## Cl/Si(100)-(2×1) (1 ML, one Cl per dimer atom), N atom (bonded to 2 H and C, and to Si of the surface; donating an H bond to Cl) of intact adsorbed BuNH2, coverage 0.85 per nm²
PBEsol ΔSCF on r2SCAN+rVV10 geometries results
remark: not checked against measurements
core-level N 1s binding-energy shift (relative to N bonded to 2 H and C in gaseous BuNH2): 1.31 eV